Substitutional Mo on the Sn site (MoSn) in cassiterite (O$_{2}$Sn) (charge +2, atom: Sn with 6 O at 2.02 to 2.18 Å, 3.2 Å from the defect) was studied in PBEsol ΔSCF on r2SCAN geometries (remark: such values missed their lab check, which had only other elements), where its Sn 3d core-level binding energy shift from the defect-free crystal equals 0.92 eV.